DFT results

When gaseous GaF2Br (name: bromodifluorogallium) is calculated with ωB97X-D3(BJ), the ZPVE is 0.140 eV.

When La on Mg's site in MgO in Fm-3m (charge +1, no free-carrier scattering, 1e20 defects/cm³) is calculated with r²SCAN + T-matrix and Boltzmann transport (remark: this method missed its lab check on dopants that give free carriers; the defect's scattering is probably a little low), the thermal conductivity (lattice part, 200 K) is 46.7 W m-1 K-1, the thermal conductivity (lattice part, 400 K) is 27.0 W m-1 K-1 and the thermal conductivity (lattice part, 600 K) is 18.7 W m-1 K-1.

We ran r²SCAN+rVV10 on one Cs atom on free-standing graphene with a 21.8° tilt boundary of pentagons and heptagons (where it lands) (remark: the spin state depends on the k-mesh) and found that its local magnetic moment on the Cs atom from Hirshfeld partitioning is 0.00 μ_B and its total magnetization is 0.54 μ_B.

When the As_N-P_N complex in hexagonal GaN (C1-symmetric defect with net charge +2) is calculated with r2SCAN, the mean separation of the defect's phosphorus atom from 3 neighbouring gallium atoms is 2.251 Å and the total spin moment m_spin is 0 μ_B.

When an In atom (bonded to 5 O; to 6 O without the defect; 2.43 Å from the defect) at an O vacancy (charge +2; the missing O was bonded to 3 In and 1 Zn; nearest metals In at 2.1 Å, In at 2.4 Å, Zn at 2.5 Å, In at 2.8 Å and Zn at 3.1 Å) in amorphous mixed oxide of indium, gallium and zinc in the atomic proportions 2:1:1 is calculated with HSE06 on r²SCAN geometries (remark: such values missed their lab check, which had only other elements; a learned potential made the glass; includes a lasting rearrangement of the glass; the sign means little, as η is near 1), the C_Q (e²qQ/h) of ¹¹⁵In is 342 MHz.

When Ir/Cu(110) (single adatom, 1.5% biaxial compression) is calculated with r²SCAN+rVV10 (remark: the adatom is metastable, as it's lower once it enters or rearranges the surface), the exchange-reaction energy with a surface atom is -0.595 eV.

When aqueous-phase [Ru(OH)₂(H₂O)₄]+ (S = 1/2 state in an octahedral environment) is calculated with ωB97M-V/SMD//B3LYP-D4 with no outer waters, the E_HOMO is -8.914 eV, the ε_LUMO (orbital may be diffuse) is 0.023 eV, the continuum solvation energy is -383.0 kJ mol⁻¹ and the μ (center-of-mass origin) is 7.36 D.

When a single Ru atom adsorbed on a pseudomorphic Cu bilayer on Rh(111) is calculated with PBEsol (remark: not checked against measurements; the added element's arrangement is assumed), the activation barrier for atomic exchange between the adatom and the surface layer is 0.232 eV.

When the reaction Si2Cl6 → Si2Cl3* + Cl* + Cl* + Cl* (in which further bonds part too) on W (110), bare (1.13 nm² periodic slab, gas held at 10 Pa) is calculated with transition-state theory on r²SCAN+rVV10 (remark: this method missed its lab check on sticking probabilities; a lower, reacted state exists; other bonds change too), the common logarithm of the rate coefficient for the reverse process (per second) at 250 °C is -39.0.

When one Zn atom on free-standing pristine monolayer GaS is calculated with rev-vdW-DF2 on r²SCAN+rVV10 geometries (remark: the same calculation in r2SCAN+rVV10 missed its lab check), the E_sheet + E_free atom − E_sheet+atom at the most stable site is 0.11 eV and the energy of the transition state for crossing the sheet, with the free atom as zero is 2.16 eV.

When the reaction CH3* → CH2* + H* (decomposition of an adsorbed fragment; the group's H moves to a surface C atom that is bonded to its site) at two bonded surface atoms (Si-CH3 and bare C) on otherwise H-covered (112̄0) surface of 4H-SiC (lateral cell area of 1.07 nm²) is calculated with ωB97M-V//r²SCAN+rVV10 with a CCSD(T) cluster correction (remark: not checked against measurements), the ΔrE is -0.05 eV.

We ran r²SCAN on r²SCAN+rVV10 geometries on a surface Ru atom (bonded to 4 H and 9 Ru; 0.1 Å above the adsorbate-free surface's top heavy atom) beside adsorbed atomic Br on Ru(0001)-(1×1)-H with H in all fcc hollows (adsorbed at an areal density of 0.99/nm²) (remark: a bond of the surface opens) and found that its Bader charge on Ru in the ground state is 0.19 e and its net Bader charge of the core-ionized ruthenium atom, core-hole charge included is -0.17 e.

When the C_O-Gaᵢ complex in beta-Ga₂O₃ in C2/m (q = +3, sites: Ga (4 O at 1.84–1.87 Å) and O (3 Ga at 1.84–1.94 Å)) is calculated with r2SCAN, the Bader effective charge of an individual Ga atom at a distance of 1.0 Å from the defect center is 1.63 e, the Bader effective charge of an individual O atom at a distance of 1.8 Å from the defect center is -1.28 e, the Bader effective charge of an individual Ga atom at a distance of 1.9 Å from the defect center is 1.84 e, the Bader effective charge of an individual O atom at a distance of 2.1 Å from the defect center is -1.29 e, the Bader effective charge of an individual O atom at a distance of 2.4 Å from the defect center is -1.29 e and the Bader effective charge of an individual Ga atom at a distance of 2.6 Å from the defect center is 1.72 e.

We ran HSE06 on an O vacancy with added N near the interface of amorphous Al2O3 on amorphous InGaZnO4 (1.6 Å into the amorphous InGaZnO4 from interface 2) (remark: one site in one model; the glass itself may hold the carrier; includes a wider rearrangement of the stack; an unsure charge correction; this method missed its lab check) and found that its (+3/0) charge transition level above the VBM of amorphous InGaZnO₄ is 1.77 eV and its (+3/-1) charge transition level above the VBM of amorphous InGaZnO₄ is 1.73 eV.

When [Ta(C₂H₄NO₂)(OH)₄] in water (distorted octahedral, singlet, ligand bound by 1 O on N and 1 carbonyl O, protonated at amide N; ligand, in any protonation state: acetohydroxamate) is calculated with B3LYP-D4/C-PCM with no outer waters, the bond length from Ta to the ligand's O on N is 2.127 Å, the bond length from Ta to the ligand's carbonyl O is 2.151 Å, the d_min(Ta–OH) is 1.911 Å and the longest Ta–OH bond is 1.965 Å.

We ran PBE0-D3(BJ) on r²SCAN+rVV10 geometries on the reaction Si-CH3 + H2 → Si-H + CH4 of one molecule with one Si-CH3 bond in organosilicate glass (SiCOH) with two methyl groups to three Si (modelled as Si27C18O45H54) (mean over 3 typical bonds) (remark: the same calculation in r2SCAN+rVV10 missed its lab check on reaction energies; the glass is a bond-switching model) and found that its energy of reaction (referenced to the free gas and pristine glass, with the byproduct desorbed to the gas phase, negative when favorable) is -0.06 eV.